Simulation summary

monoclinic AgVF6 in C2/m, no. 12; hybrid DFT (HSE06); calculated band gap: 2.17 eV
orthorhombic Ag4ClF3 in Pmmn, no. 59; DFT (r2SCAN); calculated band gap: 0.33 eV
InTiMoO6 in P42nm; hybrid DFT (HSE06); calculated band gap: 2.09 eV
LiCdPdF6 in P42nm; hybrid DFT (HSE06); calculated band gap: 2.40 eV
tetragonal UBiSb in P4/nmm, no. 129; hybrid DFT (HSE06); calculated band gap: 0.00 eV
monoclinic Ni3Al5 in C2/c, no. 15; DFT (r2SCAN); calculated band gap: 0.00 eV
Ba3Tc2O7 in I4/mmm; hybrid DFT (HSE06); calculated band gap: 2.87 eV
triclinic C5H18CeClO10 in P-1, no. 2; hybrid DFT (HSE06); calculated band gap: 4.47 eV
triclinic Na8Mn4O11 in P1, no. 1; hybrid DFT (HSE06); calculated band gap: 3.03 eV
monoclinic Sn2SCl2 in P2_1/m, no. 11; hybrid DFT (HSE06); calculated band gap: 2.06 eV
cubic Rb2BiNpO6 in Fm-3m, no. 225; hybrid DFT (HSE06); calculated band gap: 2.27 eV
tetragonal Sr2RuAgN in P4/mmm, no. 123; DFT (r2SCAN); calculated band gap: 0.00 eV
CaLaOsO6 in P312; hybrid DFT (HSE06); calculated band gap: 0.68 eV
monoclinic C14H17NO3 in Cc, no. 9; hybrid DFT (HSE06); calculated band gap: 3.96 eV
monoclinic Tl2InAlSe4 in C2, no. 5; hybrid DFT (HSE06); calculated band gap: 2.39 eV
tetragonal Rb3Mg2Br2Cl5 in I4/mmm, no. 139; hybrid DFT (HSE06); calculated band gap: 5.72 eV
Cs3TlNp2O9 in P-3m1; hybrid DFT (HSE06); calculated band gap: 2.22 eV
monoclinic Na2PmBiS4 in P2/m, no. 10; hybrid DFT (HSE06) (remark: 4f levels left out); calculated band gap: 2.64 eV
C14H18N4Se2 in P-1; hybrid DFT (HSE06); calculated band gap: 3.49 eV
orthorhombic K5AgO2Cl2 in Cmmm, no. 65; hybrid DFT (HSE06); calculated band gap: 3.31 eV
orthorhombic EuFeOSe in Cmc2_1, no. 36; hybrid DFT (HSE06); calculated band gap: 1.74 eV
Fe2MnSn in I4mm; DFT (r2SCAN); calculated band gap: 0.00 eV
monoclinic PbCr5S8 in C2/m, no. 12; hybrid DFT (HSE06); calculated band gap: 0.00 eV
PbMo2O5(SeO3)2 in P-1; hybrid DFT (HSE06); calculated band gap: 3.28 eV